DFT results

| Crystal | Symmetry | System | Theory | Result |
|---|---|---|---|---|
| Sr2NbAuO6 | Fm-3m | - | r2SCAN | density of states within about 0.2 eV of the Fermi level 0.255 states/eV per atom |
| AuO2 | P42/mnm | - | rVV10 | density of states within about 0.2 eV of the Fermi level 0.329 states/eV per atom |
| orthorhombic RuB2 | - | uniaxially strained by +1% along [001] | r2SCAN | density of states within about 0.2 eV of the Fermi level 0.195 states/eV per atom; energy relative to the unstrained cell 1.862 meV/atom; uniaxial stress, positive in tension 6.469 GPa |
| AgCu2Ga | P4/mmm | +3% biaxial strain in the (001) plane | r2SCAN+D4 | density of states within about 0.2 eV of the Fermi level 0.266 states/eV per atom; mean Fermi velocity 10.96 10⁵ m/s |
| Se | Pmma | biaxial ε_∥ = +2.4%, (100) plane | r2SCAN+D4 | density of states within about 0.2 eV of the Fermi level 0.476 states/eV per atom |
| Ni4InSi | P-6m2 | - | PBEsol | density of states within about 0.2 eV of the Fermi level 0.575 states/eV per atom |
| InVCSn | P3m1 | at p = 1 GPa | r2SCAN | density of states within about 0.2 eV of the Fermi level 0.503 states/eV per atom; mean Fermi velocity 4.114 10⁵ m/s; spin polarisation near the Fermi level 34.29 %; largest spin moment on one atom 1.668 μB |
| GeV3C3Sn | Pmm2 | - | PBEsol | density of states within about 0.2 eV of the Fermi level 0.542 states/eV per atom |